Q: What does RPBE give for the C interstitial at the (-5 -3 4)/(-3 2 1) asymmetric GB (31°) of θ-CuAl<sub>2</sub> (site ranked 86 of 95 by stability with a machine-learned interatomic potential (1 = most stable), 0.91 solute atoms/nm²) (remark: not checked against measurements)?
A: The E<sub>seg</sub> (vs. most stable site in bulk CuAl<sub>2</sub>, negative = bound) is 0.86 eV.